{"formula": "orthorhombic W₃O₈", "sg": "Pbam, No. 55", "xc": "r²SCAN+U", "nearest neighbours (W–O) [Å]": 1.80}
{"formula": "triclinic CoPaNpS₄", "sg": "P1̄, No. 2", "xc": "r²SCAN", "nearest neighbours (Co–S) [Å]": 2.24, "nearest neighbours (Pa–S) [Å]": 2.73, "nearest neighbours (Np–S) [Å]": 2.77}
{"formula": "orthorhombic RbYMnSe₃", "sg": "Cmcm, No. 63", "xc": "r²SCAN+rVV10", "nearest neighbours (Mn–Se) [Å]": 2.48, "nearest neighbours (Y–Se) [Å]": 2.87, "nearest neighbours (Rb–Se) [Å]": 3.44}
{"formula": "orthorhombic ZrMnGa", "sg": "Amm2, No. 38", "xc": "r²SCAN", "nearest neighbours (Mn–Ga) [Å]": 2.54, "nearest neighbours (Mn–Mn) [Å]": 2.56, "nearest neighbours (Zr–Mn) [Å]": 2.96}